Computed values

amorphous SiO2 with 4.1×10¹⁴ OH/cm², reaction O-H* + MoF6 → O-MoF5* + HF at a full inhibitor layer of ethanol (bound by EtOH + OH* → C2H5O* + H2O; 3.4 per nm²), supercell area of 1.45 nm² by r²SCAN+rVV10 (remark: one patch of a glass that a learned potential made; the slab has a lower form) → reacting H-F distance at the transition state 1.09 Å, reacting Mo-O distance at the transition state 2.05 Å, reacting O-H distance at the transition state 1.26 Å, reacting Mo-F distance at the transition state 2.17 Å